N dopant at the O site of amorphous Ga-Zn-O with cation ratio Ga:Zn = 2:1, O site originally coordinated by two Ga at 1.81 and 1.88 Å and one Zn at 1.99 Å; DFT-r2SCAN (remark: a learned potential made the glass; not checked against measurements, and a related check on crystals missed; one site in one model); V_O filling energy per ½N$_2$ (charge 0 vacant, -1 occupied, ε$_F$ at the CBM, negative if energy is released): -0.11 eV; V_O filling energy per ½N$_2$ (charge +2 vacant, -1 occupied, ε$_F$ at the CBM, negative if energy is released): 0.17 eV